DFT results

We ran HSE06 hybrid DFT on neutral antisite Sn on the Ge sublattice (site 4 of 5) in ordered Sn₀.₁₂₅Ge₀.₈₇₅Se₀.₈₇₅Te₀.₁₂₅ [Pmm2, #25] (32-atom simulation cell, with respect to the elemental phases) (remark: doubtful: it includes the strain energy of another functional's geometry) and found that its formation enthalpy is -0.15 eV.
When a neutral As vacancy (site 6 of 6) in InGaAl4As6 [Cm] (36-atom cell, from the pure elements) is calculated with DFT (PBEsol), the formation enthalpy is 2.93 eV.
When a neutral missing La atom in LaMnRuP₂ [I-4m2, #119] (25-atom simulation cell, with respect to the elemental phases) is calculated with HSE06 hybrid DFT (remark: doubtful: it includes the strain energy of another functional's geometry), the formation enthalpy is 4.68 eV.
When a neutral Cu vacancy in CaMg2Cu4 [I4/mmm] (28-atom cell, from the pure elements) is calculated with rVV10 (remark: doubtful: it includes the strain energy of another functional's geometry), the formation enthalpy is 0.63 eV.